Simulation summary

According to r2SCAN+rVV10, the reaction O-AlMe(OiPr)* + NH2 → O-AlMe(OCMe2)* + NH3 (hydrogen abstraction by a radical; following O-H* + AlMe2(OiPr) → O-AlMe(OiPr)* + CH4; the grafted Al is bonded to one O and one OH of the surface) on α-cristobalite SiO2(101) surface with 4.9 single silanol groups/nm² (lateral cell size 1.63 nm²) (remark: the saddle may be that of another motion) has a computed energy gap of the thin slab including surface states at the reaction's saddle point of 1.15 eV.

According to HSE06-D3(BJ)//r2SCAN+rVV10, the etch step (*Si)(*SiH)SiCl2 + HCl(g) → (*SiH)SiCl3 + *SiH (HCl breaking the Si-Si back bond; once the site has reacted with 1 HCl) on hydrogen-terminated silicon (110) with one Si-H bond per top-layer atom (1.25 nm² slab model) (remark: its k-points omit Γ, so the gap may be too wide; the group breaks off before the etchant binds) has a computed E_gap (thin slab, incl. surface states, TS) of 1.17 eV.